Calculated properties

GeTiO$_{3}$ [R$\bar{3}$, no. 148], 2D sheet, 1 ML | rSCAN | valence band maximum below the vacuum level 6.08 eV
ordered BiSbTe$_{2.5}$Se$_{0.5}$, 2D sheet | r2SCAN (remark: doubtful) | valence band maximum below the vacuum level 5.28 eV
MgZn$_{2}$Te$_{3}$ [Imm2, no. 44], (100) face, slab thickness = 8.7 Å | HSE06@PBE | valence band maximum below the vacuum level 5.89 eV
lithium bromide (LiBr), thin (001)-oriented layer, with a thickness of about 14 Å | r2SCAN | valence band maximum below the vacuum level 6.90 eV
ordered Mg$_{0.5}$Cd$_{0.5}$Se [P3m1, no. 156], (11$\bar{2}$0) face, slab thickness = 6.4 Å | HSE06@PBE | valence band maximum below the vacuum level 6.50 eV
YAlN$_{2}$ [P3m1, no. 156], (11$\bar{2}$0) face, slab thickness = 3.5 Å | PBEsol | valence band maximum below the vacuum level 3.77 eV
argutite (germanium(IV) oxide), (110) face, slab thickness = 6.3 Å | PBEsol | valence band maximum below the vacuum level 8.08 eV
yttrium sesquioxide (Y$_{2}$O$_{3}$) [R$\bar{3}$c, no. 167], (0001) face, slab thickness = 7.5 Å | PBEsol | valence band maximum below the vacuum level 4.24 eV
anatase hafnium(IV) oxide [I4$_{1}$/amd, no. 141], (110) face, slab thickness = 5.7 Å | LDA | valence band maximum below the vacuum level 7.08 eV
Ga2TeSe [P-3m1], sheet, 3 layers | PBE+D3(BJ) (remark: doubtful) | valence band maximum below the vacuum level 4.83 eV
Ba$_{3}$GaN$_{3}$, thin (0001)-oriented layer, thickness ≈ 8 Å, indices referred to the ordered cell | PW91 | valence band maximum below the vacuum level 2.93 eV
ordered Sn$_{0.5}$Ge$_{0.5}$Se$_{0.5}$Te$_{0.5}$ [R3m, no. 160], (11$\bar{2}$0) face, slab thickness = 6.3 Å | LDA | valence band maximum below the vacuum level 4.76 eV
Na2Se, (110) film, about 10 Å thick, with Ag for the outermost Na | r2SCAN | valence band maximum below the vacuum level 5.71 eV
In2SeS [R3m], sheet, 4 layers | HSE06@PBE (remark: doubtful) | valence band maximum below the vacuum level 6.31 eV
InGaAlAs$_{3}$ [Cm, no. 8], (010) face, slab thickness = 6.2 Å | PBE | valence band maximum below the vacuum level 5.10 eV
WSSe [R3m, no. 160], 2D sheet, 2 ML | optB86b-vdW (remark: doubtful) | valence band maximum below the vacuum level 4.45 eV
BaSrPI [R3m, no. 160], (11$\bar{2}$0) face, slab thickness = 9.2 Å | LDA | valence band maximum below the vacuum level 3.48 eV
InGaSeTe [R3m], sheet, 1 layer | HSE06@PBE (remark: doubtful) | valence band maximum below the vacuum level 5.77 eV
Ga$_{2}$NP [Pmn2$_{1}$, no. 31], (100) face, slab thickness = 5.2 Å | PBEsol | valence band maximum below the vacuum level 5.63 eV
ordered Sc$_{0.5}$In$_{0.25}$Al$_{0.25}$N [C2/m, no. 12], (010) face, slab thickness = 4.8 Å | PBE | valence band maximum below the vacuum level 3.83 eV
In$_{3}$P$_{2}$As [Imm2, no. 44], (100) face, slab thickness = 6.3 Å | PBE | valence band maximum below the vacuum level 4.99 eV
boron monoarsenide (BAs), Ge$_{\mathrm{B}}$ in a sheet, 1 out of 16 | HSEsol (remark: doubtful: the step to a band edge, which was taken from another method's bands, may not hold here) | valence band maximum below the vacuum level 5.44 eV
ordered In$_{0.5}$Ga$_{0.5}$S$_{0.5}$Se$_{0.5}$ [R3m, no. 160], 2D sheet, 1 ML | LDA (remark: doubtful) | valence band maximum below the vacuum level 6.48 eV
arsenic (As) [Cmce, no. 64], 2D sheet, 2 ML | optB88-vdW | valence band maximum below the vacuum level 4.73 eV